First-principles data

Within HSE06 ΔSCF on r2SCAN+rVV10 geometries, a Br atom (bonded to Si) of intact adsorbed SiBr4 on hydroxylated monoclinic HfO2(-111), with 2.3 terminal OH and 2.3 bridging OH per nm² (coverage 0.76 per nm²) (remark: not checked against measurements; partly dissociated, with a bond stretched by over 18%; at best metastable, as a reacted form is lower) is found to have a core-level Br 3d5/2 binding-energy shift (relative to Br bonded to Si in gaseous SiBr4) of -2.68 eV.
Within DFT (r2SCAN), a Mg–Si defect pair (MgSi–SiN) in beta-trisilicon tetranitride (+3 charge state, on the nitrogen site with 3 silicon neighbors between 1.73 and 1.74 Å) (remark: the vacancy's electrons may be shared out unevenly) is found to have a Bader charge of N (one atom 3.0 Å from the defect's centre) of -2.29 e, a Bader charge of N (mean over 2 atoms 3.1 Å from the defect's centre) of -2.31 e, a Bader charge of N (one atom 3.2 Å from the defect's centre) of -2.33 e, a Bader charge of N (one atom 3.4 Å from the defect's centre) of -2.31 e, a Bader charge of N (mean over 2 atoms 3.6 Å from the defect's centre) of -2.29 e and a Bader charge of Si (one atom 4.0 Å from the defect's centre) of 3.08 e.
Within ωB97M-V/C-PCM//B3LYP-D4, the reaction of aqueous HF with SiH(SiH₃)₂-H (a cluster model of silicon) that breaks the Si-H bond (plus 2 explicit H2O, etchant conc. 1 M, proceeding associatively) (remark: this method missed its lab check; in ωB97M-V/SMD it lies below a neighboring minimum, so is no barrier from that side) is found to have a Gibbs energy of the second transition state relative to the separated reactants (Si-H breaks and H transfer, 25 °C) of 130.3 kJ/mol.
Within LAK on r2SCAN geometries, an O atom (bonded to 4 Zn; 3.11 Å from the defect) at interstitial H (charge -1; as a hydroxyl; nearest metals Zn at 2.5 Å, Zn at 2.5 Å, Zn at 2.6 Å, Zn at 2.7 Å and In at 2.9 Å) in amorphous indium zinc oxide with an atomic In:Zn ratio of 1:5 (remark: such values missed their lab check; a learned potential made the glass; it may ionize in a larger cell; metals trap two of the electrons, and in HSE06 such forms are almost never as stable as charge +1; includes a lasting rearrangement of the glass) is found to have a quadrupole coupling C_Q of ¹⁷O of 2.67 MHz.
Within harmonic transition-state theory on optB88-vdW//rev-vdW-DF2, the reaction MoH2(EtCp)2* → MoH(EtCp)2* + H* on Mo(110) precovered with 9.1 NH per nm² (in-plane cell area 1.75 nm²) (remark: the same calculation in rev-vdW-DF2 missed its lab check on clean surfaces' barriers; the layer rearranges into a higher form than its reference, and a lower one may exist; an adsorbate's ring lies on the surface, and has nearly left its metal; the layer has a lower arrangement that the search missed; the barrier may be far too high, as the path may not begin at the reactant's lowest pose; may be too fast, as any rise to the separated fragments isn't counted) is found to have a log10 of the forward rate constant in s⁻¹ (200 °C) of 8.8, a log10 of the forward rate constant in s⁻¹ (300 °C) of 9.5 and a log10 of the forward rate constant in s⁻¹ (400 °C) of 10.1.
Au on the O site (AuO) in IrO₂ (iridium(IV) oxide) (#136) was studied in optB86b-vdW on r2SCAN geometries (remark: not checked against measurements), where its solution energy (against bulk Au and O2) equals 7.11 eV.
Within LAK on r2SCAN geometries, a Ga atom (bonded to 5 O; 3.42 Å from the defect) at an O vacancy holding two H (charge 0; as two H on metals; the missing O was bonded to 3 Ga; nearest metals Ga at 1.9 Å, Ga at 2.3 Å, Ga at 2.7 Å, Ga at 3.0 Å and Ga at 3.3 Å) in amorphous indium gallium oxide with an atomic In:Ga ratio of 1:2 (remark: such values missed their lab check; a learned potential made the glass; includes a lasting rearrangement of the glass) is found to have a quadrupole coupling C_Q of ⁷¹Ga of 9.3 MHz.
Within rev-vdW-DF2, bond cleavage in AlH(CH₃)₂* yielding Al(CH₃)₂* and H* on the Al/Rh-terminated (110) facet of RhAl decorated with Rh adatoms at 15.8 nm⁻² (in-plane cell area 1.01 nm²) (remark: this method missed its lab check on clean surfaces' barriers; a bond is so stretched that an adsorbate may be little more than its pieces; a pose with a barely broken bond is lower; an adsorbed state may be short-lived; it may split as it lands; the top lies below the separated reactants or products) is found to have an activation barrier from the adsorbed reactant of 0.03 eV.
Within DFT (r2SCAN), the Si PKA in Si₂N₂O (disilicon dinitride oxide) (sinoite structure with axes ordered c < b < a, struck atom with 3 N and 1 O neighbours, 200-atom supercell at 0 K, kicked along [-0.32 1 -0.84], 36° from pointing at a bonded neighbour, on a path that misses the O atom 3.6 Å ahead by 1.0 Å, one trajectory after a 61.6 eV recoil) (remark: not checked against measurements) is found to have a potential energy over the perfect crystal's (at the trajectory's highest frame) of 45.64 eV.
Within r2SCAN ΔSCF, a F–Hf defect pair (FO–HfY) in bixbyite yttrium(III) oxide (charge 0, on the Y site with 6 O at 2.25 to 2.33 Å, atom: F with 4 Y at 2.28 to 2.44 Å and 5 O at 2.56 to 2.66 Å, part of the defect) (remark: such values missed their lab check, which had only other elements) is found to have a core-level F 1s binding-energy shift (relative to F on O's site at charge +1) of -1.64 eV, an initial-state part of the F 1s shift (relative to F on O's site at charge +1) of -1.47 eV and a final-state (screening) part of the F 1s shift (relative to F on O's site at charge +1) of -0.17 eV.
Within DFT (r2SCAN), Rh on the Al site (RhAl) in AlOs (#221) (remark: not checked against measurements) is found to have a solution energy (against bulk Rh and bulk Al) of 2.08 eV.
Within r2SCAN+rVV10//rev-vdW-DF2, the reaction HCOOH* → COOH* + H* on Ir(111) precovered with 1.9 acac per nm² (1.61 nm² cell, acac: acetylacetonate) (remark: the same calculation in rev-vdW-DF2 missed its lab check on clean surfaces' barriers; the clean surface's cell may differ in width) is found to have an energy of the transition state less that on the clean surface, both relative to the gas of -0.22 eV.
Mg on the Zr site (MgZr) in monoclinic zirconium oxide (#14) (total spin moment of 1 μB in the +1 charge state and 0 μB in the 0 charge state) was studied in HISS (remark: the same atoms are lower as another defect; such values missed their lab check), where its vertical emission energy if radiative (electron capture at charge +1) equals 3.20 eV.
the Hf–F bond cleavage HfF* → Hf* + F* on the Hf/N-terminated (100) face of HfN was studied in rev-vdW-DF2, where its Hf-F distance in the transition state (breaking bond) equals 3.51 Å, its magnitude of the transition state's imaginary frequency (rigid slab) equals 92 cm-1, its net Bader charge on the adsorbate in the transition state equals -0.53 e and its zero-point correction to the forward barrier equals -0.01 eV.
An O atom (bonded to 3 In and 1 Zn at 1.93 to 2.26 Å) in amorphous InGaZnO_x (In/Ga/Zn molar ratio 3/1/1) (defect-free quenched configuration #5) was studied in LAK on r2SCAN geometries (remark: such values missed their lab check; a learned potential made the glass; the sign means little, as η is near 1), where its quadrupole coupling C_Q of ¹⁷O equals -2.56 MHz.
Within hybrid DFT (HSE06), vacant O site near the boundary between non-crystalline La₂O₃ and non-crystalline HfO₂ (mixed Hf/La coordination (3 Hf, 1 La), 0.4 Å inside a-HfO₂ from interface 2) (remark: one site in one model) is found to have a net spin moment (charge state -1) of 1 μB, a shortest distance across the vacancy, Hf-Hf (charge state -1) of 3.14 Å and a largest Hirshfeld spin of one atom, on Hf (charge state -1) of 0.30 μB.
Within binary-encounter-Bethe (BEB) theory on G0W0 levels//ωB97X-D3(BJ), gaseous CHBr (name: bromomethylene) (remark: not checked against measurements; a ground state's spin is unsure) is found to have a total electron-impact ionization cross section at 70 eV of 6.63 Å², a total electron-impact ionization cross section at 100 eV of 6.27 Å², a total electron-impact ionization cross section at 200 eV of 4.77 Å², a total electron-impact ionization cross section at 500 eV of 2.70 Å² and a total electron-impact ionization cross section at 1000 eV of 1.61 Å².
gaseous TiCl3(dmae) (name: trichloro(2-dimethylaminoethoxo)titanium) was studied in ωB97M-V//ωB97X-D3(BJ) (remark: not checked against measurements), where its vertical ionization energy equals 10.18 eV, its adiabatic ionization energy (the cation is rearranged) equals 8.21 eV, its vertical electron affinity equals 1.74 eV and its adiabatic electron affinity equals 2.36 eV.
A C–Mg defect pair (CO–MgAl) in α-aluminium oxide (#167) (charge -1, spin 1, about C1 symmetry, nucleus: O with 3 Al at 1.81 to 1.99 Å and 1 Mg at 2.08 Å, 2.65 Å from the atom with the most spin) was studied in hybrid DFT (HSE06), where its isotropic ¹⁷O hyperfine coupling a equals -16.2 MHz, its axial ¹⁷O hyperfine coupling b (A∥ = a + 2b) equals -4.82 MHz, its quadrupole coupling eQVzz/h of ¹⁷O equals 2.62 MHz, its field-gradient asymmetry η equals 0.74, its net spin on the atom (in its Voronoi cell) equals 0.056 electrons and its net s spin on the atom (in its PAW sphere) equals 0.004 electrons.
The band of the Ge-Cl stretch of Cl bonded to Ge (9 modes per cell) on (111) face of germanium with one chlorine atom chemisorbed on each outermost atom (in-plane cell area of 1.2 nm²) was studied in rev-vdW-DF2 (remark: not checked against measurements), where its infrared intensity (per cell, field normal to the surface) equals 45 km/mol.
Within rev-vdW-DF2 with HSE06 band edges, interstitial Pt in rock-salt PbSe (Fm-3m) (with the pure elements as reservoirs) (remark: a lower state may be missing; not checked against measurements) is found to have a formation energy with Fermi level in mid gap of 1.33 eV and a most stable charge with Fermi level in mid gap of 0.00 e.
the aqueous-phase reaction between NH₂OH and SiH₃(GeH₃) forming SiH₂(GeH₃)(ONH₂) and H₂ (pure water as a continuum only, non-dissociated solutes at 1 mol/L) was studied in DLPNO-CCSD(T)/CBS//B3LYP-D4 plus ωB97M-V/SMD solvation (remark: checked against only a few measurements), where its Gibbs energy of reaction at 25 °C equals -41.2 kJ/mol.
Within DFT (r2SCAN), an extra S atom in amorphous Ti42Si8N50 (in one cell, at the highest saddle of the easiest endless path, with nearby atoms Ti 2.36, Ti 2.54, N 2.55, Ti 2.56, N 2.64, Ti 2.67, Ti 2.74, Ti 2.98 Å away, without zero-point energy) (remark: not checked against measurements; the glass itself settled at a site, which makes this unsure; a most stable site has a host atom moved to another place, and a lower one may have been missed; for H in metallic glasses such barriers are mostly above the measured ones; a learned potential made the glass) is found to have an activation energy of diffusion of 4.90 eV.
Al randomly substituted for Co in CoAl (cobalt monoaluminide) (#221) (12% of Co sites or 6.1 defects per 100 total sites, initial magnetic moments parallel, no phonons, isotropic average) was studied in PBEsol + Kubo-Greenwood, where its residual resistivity of one spin channel alone (spin parallel to the starting moments) equals 120 μΩ cm and its residual resistivity of one spin channel alone (spin antiparallel to the starting moments) equals 200 μΩ cm.